At the GLLB-SC level, Ag2CO3 (space group #12) (under an applied pressure of 7.5 GPa) shows a calculated minimum direct band gap of 1.430 eV.
According to PBE+D3, Bi2Te3 (space group #166) (-0.5% (0001) biaxial strain) has a calculated minimum direct band gap of 0.269 eV. As measured, unstrained Bi2Te3 (R-3m) has a smallest direct gap of 0.18 eV.